Relaxed structures from a DFT study of these cases:
- cleavage on the (111) plane of Ga2O3 (C2/m); β-gallia-type structure, axes b < c < a, β = 104°
- the (111) surface of Ga2O3 (C2/m); β-gallia-type structure, axes b < c < a, β = 104°, cut between atomic planes 1.16 Å apart, with O outermost on both sides

They can include metastable forms, forms that only their symmetry keeps from distorting, and reference structures, such as a clean host or a free molecule. Many lattices were held, and may come from another functional. Learned potentials proposed many of the starting structures, and made any amorphous part.

A slab (28 Ga and 42 O atoms), relaxed in r2SCAN with the first 18 atoms held:
70
Lattice="6.3227 0 0 0.6126 6.5378 0 0 0 29.2" pbc="T T F"
Ga 4.168 3.247 12.35
O 2.789 0.035 12.691
O 5.464 4.541 12.731
O 0.999 2.385 12.757
O 5.358 0.283 13.912
O 1.506 4.664 13.939
O 3.569 2.633 13.979
Ga 2.802 5.958 14.32
Ga 1.713 2.686 14.543
Ga 5.991 5.032 14.68
Ga 4.901 1.76 14.904
O 4.134 5.086 15.245
O 1.732 0.898 15.311
O 6.197 3.054 15.285
O 4.302 1.146 16.533
O 2.239 3.177 16.493
O 6.704 5.334 16.466
Ga 3.535 4.471 16.874
O 0.544 0.333 6.159
O 4.975 2.528 6.299
O 3.265 4.637 6.298
Ga 6.059 3.816 6.876
Ga 5.301 0.714 6.974
Ga 2.582 6.156 7.008
Ga 3.196 2.988 7.066
O 3.347 0.96 7.415
O 1.26 2.97 7.516
O 5.779 5.362 7.707
O 2.094 5.631 8.81
O 5.739 1.114 8.879
O 3.871 3.216 8.861
Ga 0.77 2.379 9.206
Ga 6.608 5.658 9.447
Ga 3.919 1.449 9.616
Ga 3.409 4.771 9.753
O 2.068 1.49 10.139
O 6.618 3.856 10.195
O 4.737 6.03 10.178
O 4.634 1.759 11.387
O 2.845 4.128 11.409
O 0.778 6.143 11.389
Ga 1.453 0.902 11.776
Ga 0.993 4.171 11.987
Ga 5.258 6.505 12.131
Ga 2.446 1.214 17.092
Ga 0.388 3.548 17.236
Ga 5.638 0.279 17.447
O 0.603 1.576 17.835
O 4.858 3.591 17.815
O 3.069 5.96 17.837
O 2.967 1.689 19.046
O 1.086 3.863 19.029
O 5.636 6.229 19.085
Ga 4.295 2.947 19.471
Ga 3.785 6.27 19.608
Ga 1.095 2.061 19.776
Ga 0.611 5.339 20.017
O 1.351 0.066 20.344
O 5.609 2.088 20.413
O 3.832 4.503 20.362
O 1.924 2.356 21.516
O 6.443 4.749 21.708
O 3.744 0.22 21.809
Ga 5.122 1.562 22.216
Ga 4.507 4.73 22.157
Ga 1.79 0.467 22.25
Ga 1.644 3.902 22.347
O 4.438 3.081 22.925
O 2.729 5.19 22.925
O 0.224 0.847 23.065

A slab (28 Ga and 42 O atoms), relaxed in r2SCAN with the first 18 atoms held:
70
Lattice="6.3227 0 0 0.6126 6.5378 0 0 0 29.2" pbc="T T F"
Ga 4.168 3.247 12.35
O 2.789 0.035 12.691
O 5.464 4.541 12.731
O 0.999 2.385 12.757
O 5.358 0.283 13.912
O 1.506 4.664 13.939
O 3.569 2.633 13.979
Ga 2.802 5.958 14.32
Ga 1.713 2.686 14.543
Ga 5.991 5.032 14.68
Ga 4.901 1.76 14.904
O 4.134 5.086 15.245
O 1.732 0.898 15.311
O 6.197 3.054 15.285
O 4.302 1.146 16.533
O 2.239 3.177 16.493
O 6.704 5.334 16.466
Ga 3.535 4.471 16.874
O 0.518 0.327 6.145
O 4.979 2.545 6.3
O 3.224 4.638 6.283
Ga 6.085 3.819 6.868
Ga 5.28 0.718 6.963
Ga 2.563 6.164 6.996
Ga 3.202 2.996 7.062
O 3.337 0.963 7.382
O 1.263 2.958 7.519
O 5.761 5.357 7.702
O 2.077 5.637 8.802
O 5.72 1.114 8.873
O 3.854 3.216 8.864
Ga 0.758 2.371 9.204
Ga 6.588 5.65 9.438
Ga 3.91 1.455 9.624
Ga 3.389 4.776 9.746
O 2.058 1.485 10.139
O 6.612 3.852 10.192
O 4.723 6.03 10.173
O 4.631 1.758 11.389
O 2.843 4.127 11.407
O 0.772 6.141 11.385
Ga 1.447 0.9 11.779
Ga 0.992 4.171 11.985
Ga 5.255 6.502 12.132
Ga 2.443 1.198 17.094
Ga 0.4 3.543 17.228
Ga 5.623 0.259 17.465
O 0.595 1.56 17.832
O 4.865 3.604 17.81
O 3.094 5.955 17.867
O 2.967 1.696 19.036
O 1.136 3.835 19.002
O 5.644 6.149 19.084
Ga 4.263 2.983 19.436
Ga 3.804 6.309 19.668
Ga 1.093 2.049 19.761
Ga 0.641 5.271 20.027
O 1.313 0.071 20.335
O 5.606 2.173 20.37
O 3.707 4.463 20.444
O 3.875 0.233 21.551
O 1.845 2.227 21.554
O 6.624 4.69 21.736
Ga 5.049 1.64 22.103
Ga 4.788 4.936 22.117
Ga 2.393 3.792 22.209
Ga 1.517 0.414 22.259
O 4.209 3.194 22.729
O 2.881 5.379 22.943
O 6.311 0.856 23.102
